DFT results

Within GGA-PBEsol, Ca$_{2}$HgN (P$\bar{3}$m1) (wavelength: 1550, thickness: 10) is found to have an absolute reflectance anisotropy between polarizations at 1550 nm of 79 points.